When monoclinic NaCr2RhO8 (C2/m, no. 12) is calculated with r2SCAN, the volume is 13.2 Å³ per atom.

We ran r2SCAN on orthorhombic ordered SrSn0.5Ge1.5 (Pnma, no. 62) and found that its volume is 27.3 Å³ per atom.